B2 In1 O6 Y1 (R-3, No. 148), (10-14) facet, top layer O, then O and YInB2O2, from the bulk band edges
functional: r2SCAN
ionisation energy: 7.1 eV